MnCu2In in Fm-3m, (110) surface, 8.6 Å film; HSE06; near-Fermi-level density of states (DOS, window half-width ≈ 0.2 eV) 0.321 states/eV per atom; highest spin moment of any atom 4.528 Bohr magnetons
InPd3 in Pm-3m, #221, (311) surface, 4.8 Å thick film; r2SCAN+SOC; near-Fermi-level density of states (DOS, window half-width ≈ 0.2 eV) 0.570 states/eV per atom
GaPd2Y, (100) thin film, ca. 7 Å thick, outermost gallium exchanged for indium; LDA; near-Fermi-level density of states (DOS, window half-width ≈ 0.2 eV) 0.610 states/eV per atom
MoNb2Te6 in C2/m, #12, two-dimensional crystal, 1-layer; HSE06+D3(BJ); near-Fermi-level density of states (DOS, window half-width ≈ 0.2 eV) 0.182 states/eV per atom
VTi2Si3 in Amm2, #38, (010) surface, 5.6 Å thick film; PBEsol; near-Fermi-level density of states (DOS, window half-width ≈ 0.2 eV) 0.780 states/eV per atom
CaGe2As2 in R-3m, #166; r2SCAN+rVV10; near-Fermi-level density of states (DOS, window half-width ≈ 0.2 eV) 0.045 states/eV per atom
CuAu in I41/amd, #141, (101) surface, 10.3 Å thick film; vdW-DF3-opt2; near-Fermi-level density of states (DOS, window half-width ≈ 0.2 eV) 0.310 states/eV per atom
CoRhTa4 in P4/mcc, #124, (101) surface, 3.9 Å thick film; PBEsol; near-Fermi-level density of states (DOS, window half-width ≈ 0.2 eV) 1.077 states/eV per atom